[r²SCAN+rVV10] intralayer Si interstitial in free-standing monolayer 2H-MoS2 (remark: the same atoms are lower as another defect; not checked against measurements): formation energy when neutral (from diamond-structure Si) = 4.18 eV
[HSE] Nb_W defect in freestanding single-layer 2H-WSe2 at +4% biaxial strain (remark: a lower bound, as the guest's own compounds aren't counted; not checked against measurements): formation energy when neutral (W-rich, with Nb from bcc Nb) = -1.26 eV, formation energy when neutral (Se-rich, with Nb from bcc Nb) = -3.06 eV
[HSE] Bi adatom defect in free-standing monolayer WS2 (2H phase) (remark: not checked against measurements): formation energy when neutral (from solid Bi) = 2.26 eV